Computed values

Substitutional Au on the Si site (Au_{Si}) in zinc-blende SiGe (ordered phase of the alloy, minimum-energy defect configuration at each q) was studied in DFT-HSE06 (remark: the spin is unsure; it may have changed its form; not checked against measurements), where its change in formation energy at -1% strain under uniaxial stress along [110] in the most favourable orientation (charge 0) equals -81 meV.